Calculated properties

Compound	Symmetry	Functional	Calculated band gap E_g [eV]
W₂VCN₂	Amm2, orthorhombic	HSE06	0.00
SnLuSbTe₄	R3m, rhombohedral	HSE06	0.66
TiVBr6	P-31m	HSE06+D3(BJ)	1.37
TiLi₂K₂Se₄	C222, orthorhombic	HSE06	2.70